{"formula": "Pm-3m HoRh(111) on R-3m B6O(0001)", "xc": "r2SCAN+rVV10", "shortest distance across [Å]": 2.17, "interface dipole [eV]": -1.00}
{"formula": "Ni3P(110) grown on K3AuO(110)", "xc": "r2SCAN+rVV10", "shortest distance across [Å]": 2.94, "interface dipole [eV]": 3.06}